DFT results

monoclinic Ir2RhS4 (C2/m, no. 12), (100) facet, slab: large by learned potential, on a structure that it relaxed and DFT didn't -> OH adsorption energy from a machine learning potential (structure relaxed with that potential, not DFT) 0.39 eV, OOH adsorption energy from a machine learning potential (structure relaxed with that potential, not DFT) 3.96 eV, MLIP adsorption energy difference (OH minus OOH) on an MLIP-relaxed structure without DFT relaxation -3.57 eV
trirutile-type NiO6Ta2, (110) facet, slab: large by learned potential, on a structure that it relaxed and DFT didn't -> OH adsorption energy from a machine learning potential (structure relaxed with that potential, not DFT) 0.41 eV, NH3 adsorption energy from a machine learning potential (structure relaxed with that potential, not DFT) -1.89 eV, MLIP adsorption energy difference (OH minus NH3) on an MLIP-relaxed structure without DFT relaxation 2.31 eV